the gas-phase protolysis TaHBr4 + H2 → TaH2Br3 + HBr / ωB97M-V//ωB97X-D3(BJ) / Eckart tunnelling factor κ at 100 °C for the highest TS 1.1 / Eckart tunnelling factor κ at 200 °C for the highest TS 1 / Eckart tunnelling factor κ at 300 °C for the highest TS 1 / Eckart tunnelling factor κ at 400 °C for the highest TS 1
the gas-phase insertion Ti(CH3)2Cp2 + SiF2 → Ti(SiF2CH3)(CH3)Cp2 / ωB97M-V//ωB97X-D3(BJ) / Eckart tunnelling factor κ at 100 °C for the highest TS 1 / Eckart tunnelling factor κ at 200 °C for the highest TS 1 / Eckart tunnelling factor κ at 300 °C for the highest TS 1 / Eckart tunnelling factor κ at 400 °C for the highest TS 1
homogeneous gas reaction in which RhH(PF3)3 oxidatively adds Si2H6 to afford RhH(SiH3)2(PF3)3 / ωB97M-V//ωB97X-D3(BJ) / Eckart tunnelling factor κ at 100 °C for the highest TS 1 / Eckart tunnelling factor κ at 200 °C for the highest TS 1 / Eckart tunnelling factor κ at 300 °C for the highest TS 1 / Eckart tunnelling factor κ at 400 °C for the highest TS 1
gas-phase silylation MoHCp(CO)3 + Si2H6 → Mo(SiH3)Cp(CO)3 + SiH4 / ωB97M-V//ωB97X-D3(BJ) / Eckart tunnelling factor κ at 100 °C for the highest TS 1.1 / Eckart tunnelling factor κ at 200 °C for the highest TS 1.1 / Eckart tunnelling factor κ at 300 °C for the highest TS 1 / Eckart tunnelling factor κ at 400 °C for the highest TS 1
gas-phase reaction CpRh(CO)2 + PH3 → Rh(PH2)(CO)2 + C5H6 / ωB97M-V//ωB97X-D3(BJ) / Eckart tunnelling factor κ at 100 °C for the highest TS 1 / Eckart tunnelling factor κ at 200 °C for the highest TS 1 / Eckart tunnelling factor κ at 300 °C for the highest TS 1 / Eckart tunnelling factor κ at 400 °C for the highest TS 1
homogeneous gas reaction in which IrCl(CO)3 oxidatively adds SiH2Cl2 to afford IrH(SiHCl2)Cl(CO)3 / ωB97M-V//ωB97X-D3(BJ) / Eckart tunnelling factor κ at 100 °C for the highest TS 1 / Eckart tunnelling factor κ at 200 °C for the highest TS 1 / Eckart tunnelling factor κ at 300 °C for the highest TS 1 / Eckart tunnelling factor κ at 400 °C for the highest TS 1
gas-phase formation of BCl2SCH3 and HCl from BCl3 and CH3SH by protonolysis / ωB97M-V//ωB97X-D3(BJ) / Eckart tunnelling factor κ at 100 °C for the highest TS 2 / Eckart tunnelling factor κ at 200 °C for the highest TS 1.5 / Eckart tunnelling factor κ at 300 °C for the highest TS 1.3 / Eckart tunnelling factor κ at 400 °C for the highest TS 1.2
gas-phase oxidative addition MoHCp(CO)2 + H2 → MoH3Cp(CO)2 / ωB97M-V//ωB97X-D3(BJ) / Eckart tunnelling factor κ at 100 °C for the highest TS 1 / Eckart tunnelling factor κ at 200 °C for the highest TS 1 / Eckart tunnelling factor κ at 300 °C for the highest TS 1 / Eckart tunnelling factor κ at 400 °C for the highest TS 1
gas-phase reaction Hf(CH3O)(MeCp)2(CH3) + cyclo[CH2SiH2CH2SiH2] → Hf(CH2SiH2CH2SiH2(cyclo[CHCHCHCHC(CH3)]))(CH3O)(MeCp)(CH3), second reactant: a molecular model of a carbosilane ring of two Si; surface modeled: a low-k organosilicate / ωB97M-V//ωB97X-D3(BJ) (remark: another of the model's groups binds in the highest saddle, which may lie too low) / Eckart tunnelling factor κ at 100 °C for the highest TS 1 / Eckart tunnelling factor κ at 200 °C for the highest TS 1 / Eckart tunnelling factor κ at 300 °C for the highest TS 1 / Eckart tunnelling factor κ at 400 °C for the highest TS 1
gas-phase formation of WO2(CH3CH2O)Cl and HCl from WO2Cl2 and CH3CH2OH by protonolysis / ωB97M-V//ωB97X-D3(BJ) / Eckart tunnelling factor κ at 100 °C for the highest TS 1.3 / Eckart tunnelling factor κ at 200 °C for the highest TS 1.2 / Eckart tunnelling factor κ at 300 °C for the highest TS 1.1 / Eckart tunnelling factor κ at 400 °C for the highest TS 1.1
gas-phase formation of MoO(NH2)3Cl and HCl from MoO(NH2)2Cl2 and NH3 by protonolysis / ωB97M-V//ωB97X-D3(BJ) / Eckart tunnelling factor κ at 100 °C for the highest TS 1.1 / Eckart tunnelling factor κ at 200 °C for the highest TS 1.1 / Eckart tunnelling factor κ at 300 °C for the highest TS 1 / Eckart tunnelling factor κ at 400 °C for the highest TS 1
the gas-phase protolysis NbBr5 + (CH3)2NNH2 → Nb(CH3N(CH3)NH)Br4 + HBr / ωB97M-V//ωB97X-D3(BJ) / Eckart tunnelling factor κ at 100 °C for the highest TS 1 / Eckart tunnelling factor κ at 200 °C for the highest TS 1 / Eckart tunnelling factor κ at 300 °C for the highest TS 1 / Eckart tunnelling factor κ at 400 °C for the highest TS 1
gas-phase abstraction Ir(cod)Cp + OH → Ir(cyclo[CH2CH2CHCHCH2CHCHCH])Cp + H2O, cod: 1,5-cyclooctadiene / ωB97M-V//ωB97X-D3(BJ) / Eckart tunnelling factor κ at 100 °C for the highest TS 1 / Eckart tunnelling factor κ at 200 °C for the highest TS 1 / Eckart tunnelling factor κ at 300 °C for the highest TS 1 / Eckart tunnelling factor κ at 400 °C for the highest TS 1
gas-phase protolysis MoH2(EtCp)2 + N2H4 → MoH2(NH2NH)(EtCp) + EtCpH, EtCpH: 1-ethylcyclopentadiene / ωB97M-V//ωB97X-D3(BJ) / Eckart tunnelling factor κ at 100 °C for the highest TS 2.4 / Eckart tunnelling factor κ at 200 °C for the highest TS 1.7 / Eckart tunnelling factor κ at 300 °C for the highest TS 1.4 / Eckart tunnelling factor κ at 400 °C for the highest TS 1.3
gas-phase oxidative addition MoHCp(CO)2 + CH4 → MoH2(CH3)Cp(CO)2 / ωB97M-V//ωB97X-D3(BJ) / Eckart tunnelling factor κ at 100 °C for the highest TS 1.6 / Eckart tunnelling factor κ at 200 °C for the highest TS 1.3 / Eckart tunnelling factor κ at 300 °C for the highest TS 1.2 / Eckart tunnelling factor κ at 400 °C for the highest TS 1.2
gas-phase protolysis TaH2Cp2F + HF → TaHCp2F2 + H2 / ωB97M-V//ωB97X-D3(BJ) / Eckart tunnelling factor κ at 100 °C for the highest TS 1.3 / Eckart tunnelling factor κ at 200 °C for the highest TS 1.2 / Eckart tunnelling factor κ at 300 °C for the highest TS 1.1 / Eckart tunnelling factor κ at 400 °C for the highest TS 1.1
gas-phase reaction MoO2Br2 + Si(OH)3(Si(OH)3) → MoO2(Si(OH)3)Br + SiBr(OH)3, second reactant: a molecular model of an oxygen vacancy, which is an Si-Si bond; surface modeled: silica / ωB97M-V//ωB97X-D3(BJ) (ωB97X-V for some structures) (remark: another of the model's groups binds in the highest saddle, which may lie too low) / Eckart tunnelling factor κ at 100 °C for the highest TS 1 / Eckart tunnelling factor κ at 200 °C for the highest TS 1 / Eckart tunnelling factor κ at 300 °C for the highest TS 1 / Eckart tunnelling factor κ at 400 °C for the highest TS 1
gas-phase ligand exchange MoO2(acac)2 + BH3 → MoH(O)2(acac) + BH2OC(CH3)(CHC(CH3)(O)), acac: acetylacetonate / ωB97M-V//ωB97X-D3(BJ) (ωB97X-V for some structures) / Eckart tunnelling factor κ at 100 °C for the highest TS 1 / Eckart tunnelling factor κ at 200 °C for the highest TS 1 / Eckart tunnelling factor κ at 300 °C for the highest TS 1 / Eckart tunnelling factor κ at 400 °C for the highest TS 1
silyl-transfer reaction Al(CH3)2Cl + Si2Cl6 → Al(SiCl3)(CH3)2 + SiCl4 in the gas phase / ωB97M-V//ωB97X-D3(BJ) / Eckart tunnelling factor κ at 100 °C for the highest TS 1 / Eckart tunnelling factor κ at 200 °C for the highest TS 1 / Eckart tunnelling factor κ at 300 °C for the highest TS 1 / Eckart tunnelling factor κ at 400 °C for the highest TS 1
gas-phase ligand exchange Al(CH3CH(CH3)O)(CH3)2 + GeH4 → AlH(CH3)2 + GeH3OCH(CH3)2 / ωB97M-V//ωB97X-D3(BJ) / Eckart tunnelling factor κ at 100 °C for the highest TS 1 / Eckart tunnelling factor κ at 200 °C for the highest TS 1 / Eckart tunnelling factor κ at 300 °C for the highest TS 1 / Eckart tunnelling factor κ at 400 °C for the highest TS 1
the gas-phase protolysis IrCl3 + HN(CH3)2 → Ir(N(CH3)2)Cl2 + HCl / ωB97M-V//ωB97X-D3(BJ) / Eckart transmission coefficient κ at 100 °C (highest TS, triplet pathway) 1 / Eckart transmission coefficient κ at 200 °C (highest TS, triplet pathway) 1 / Eckart transmission coefficient κ at 300 °C (highest TS, triplet pathway) 1 / Eckart transmission coefficient κ at 400 °C (highest TS, triplet pathway) 1
protonolysis reaction MoBr4 + (CH3)2NNH2 → Mo(CH3N(CH3)NH)Br3 + HBr in the gas phase / ωB97M-V//ωB97X-D3(BJ) / Eckart tunnelling factor κ at 100 °C for the highest TS 1 / Eckart tunnelling factor κ at 200 °C for the highest TS 1 / Eckart tunnelling factor κ at 300 °C for the highest TS 1 / Eckart tunnelling factor κ at 400 °C for the highest TS 1
the gas-phase oxidative addition IrCl(CO)3 + CH3CH2I → Ir(C2H5)ClI(CO)3 / ωB97M-V//ωB97X-D3(BJ) / Eckart tunnelling factor κ at 100 °C for the highest TS 1.2 / Eckart tunnelling factor κ at 200 °C for the highest TS 1.1 / Eckart tunnelling factor κ at 300 °C for the highest TS 1.1 / Eckart tunnelling factor κ at 400 °C for the highest TS 1
gas-phase abstraction Ti(N(CH3)2)2Cl2 + SiCl3 → Ti(N(CH3)2)2Cl + SiCl4 / ωB97M-V//ωB97X-D3(BJ) / Eckart tunnelling factor κ at 100 °C for the highest TS 1 / Eckart tunnelling factor κ at 200 °C for the highest TS 1 / Eckart tunnelling factor κ at 300 °C for the highest TS 1 / Eckart tunnelling factor κ at 400 °C for the highest TS 1
the gas-phase silylation NiCp(NO) + SiH4 → Ni(SiH3)(NO) + CpH / ωB97M-V//ωB97X-D3(BJ) (remark: spin-contaminated) / Eckart tunnelling factor κ at 100 °C for the highest TS 1 / Eckart tunnelling factor κ at 200 °C for the highest TS 1 / Eckart tunnelling factor κ at 300 °C for the highest TS 1 / Eckart tunnelling factor κ at 400 °C for the highest TS 1
gas-phase formation of WO(CH3O)3Cl and HCl from WO(CH3O)2Cl2 and CH3OH by protonolysis / ωB97M-V//ωB97X-D3(BJ) / Eckart tunnelling factor κ at 100 °C for the highest TS 1 / Eckart tunnelling factor κ at 200 °C for the highest TS 1 / Eckart tunnelling factor κ at 300 °C for the highest TS 1 / Eckart tunnelling factor κ at 400 °C for the highest TS 1
the gas-phase protolysis Si(CH3)(N(CH3)2)(NH2)2 + NH3 → Si(N(CH3)2)(NH2)3 + CH4 / ωB97M-V//ωB97X-D3(BJ) / Eckart tunnelling factor κ at 100 °C for the highest TS 2.9 / Eckart tunnelling factor κ at 200 °C for the highest TS 1.8 / Eckart tunnelling factor κ at 300 °C for the highest TS 1.5 / Eckart tunnelling factor κ at 400 °C for the highest TS 1.3
metathesis reaction WO(C2H5)F3 + Zn(C2H5)2 → WO(C2H5)2F2 + Zn(C2H5)F in the gas phase / ωB97M-V//ωB97X-D3(BJ) / Eckart tunnelling factor κ at 100 °C for the highest TS 1 / Eckart tunnelling factor κ at 200 °C for the highest TS 1 / Eckart tunnelling factor κ at 300 °C for the highest TS 1 / Eckart tunnelling factor κ at 400 °C for the highest TS 1
formation of Ta(CH3)3Cl and GeH3Cl from Ta(CH3)3Cl2 and GeH3 via gas-phase abstraction / ωB97M-V//ωB97X-D3(BJ) (remark: a structure keeps a stray imaginary mode) / Eckart tunnelling factor κ at 100 °C for the highest TS 1 / Eckart tunnelling factor κ at 200 °C for the highest TS 1 / Eckart tunnelling factor κ at 300 °C for the highest TS 1 / Eckart tunnelling factor κ at 400 °C for the highest TS 1
gas-phase oxidative addition Ru(CH3)Cp(CO) + CH3CH2I → Ru(C2H5)(CH3)CpI(CO) / ωB97M-V//ωB97X-D3(BJ) / Eckart tunnelling factor κ at 100 °C for the highest TS 1.1 / Eckart tunnelling factor κ at 200 °C for the highest TS 1.1 / Eckart tunnelling factor κ at 300 °C for the highest TS 1.1 / Eckart tunnelling factor κ at 400 °C for the highest TS 1
reaction of Pt(acac)2 with SiH2Cl2 in the gas phase to give PtH(acac) and SiHCl2OC(CH3)(CHC(CH3)(O)), acac: acetylacetonate / ωB97M-V//ωB97X-D3(BJ) / Eckart tunnelling factor κ at 100 °C for the highest TS 1 / Eckart tunnelling factor κ at 200 °C for the highest TS 1 / Eckart tunnelling factor κ at 300 °C for the highest TS 1 / Eckart tunnelling factor κ at 400 °C for the highest TS 1
gas-phase reaction Hf(MeCp)2(CH3)2 + Si(O)(OSiH3)2 → Hf(OSi(OSiH3)2(cyclo[C(CH3)CHCHCHCH]))(MeCp)(CH3)2, second reactant: a molecular model of a silanone, which is an Si=O; surface modeled: silica / ωB97M-V//ωB97X-D3(BJ) / Eckart tunnelling factor κ at 100 °C for the highest TS 1 / Eckart tunnelling factor κ at 200 °C for the highest TS 1 / Eckart tunnelling factor κ at 300 °C for the highest TS 1 / Eckart tunnelling factor κ at 400 °C for the highest TS 1